Calculated properties

Ti2NiSi6 (space group Immm, No. 71), with the lattice vectors of Co2NiSi6 / PBE / DOS near EF (about ±0.2 eV) 0.461 states/eV per atom
MoTiCr2N4 (space group P2/m, No. 10), with the lattice vectors of HfTiCr2N4 / LDA (VWN) / DOS near EF (about ±0.2 eV) 0.564 states/eV per atom / near-EF spin polarization 9.17 % / maximum atom-resolved spin moment 2.067 μ_B
ScGeSbTe4 (space group R3m), +1% biaxial strain in the (0001) plane / LDA / DOS near EF (about ±0.2 eV) 0.067 states/eV per atom
CoAl2 (space group P-3m1) / PBEsol / DOS near EF (about ±0.2 eV) 0.604 states/eV per atom / average band velocity magnitude at EF 4.635 10⁵ m/s / near-EF spin polarization -5.60 % / maximum atom-resolved spin moment 0.469 μ_B / unscreened plasma energy averaged over polarisation directions 5.775 eV / bare in-plane plasma frequency ωp,ab 5.403 eV
Ge2InSbTe5 (space group P3m1), +1.6% uniaxial strain along [1-100] / r2SCAN / DOS near EF (about ±0.2 eV) 0.266 states/eV per atom
CoNiSnSi (space group P4mm, No. 99), (001) plane strained biaxially by -1% / LDA (remark: doubtful) / DOS near EF (about ±0.2 eV) 0.526 states/eV per atom / mean in-plane stress σ∥ (positive = tensile) -1.094 GPa
TaAlCo6 (space group P-6m2, No. 187) / WC / DOS near EF (about ±0.2 eV) 1.325 states/eV per atom / near-EF spin polarization -54.00 % / maximum atom-resolved spin moment 1.047 μ_B
TaSn2S6 (space group P-3m1) / rVV10 / DOS near EF (about ±0.2 eV) 0.267 states/eV per atom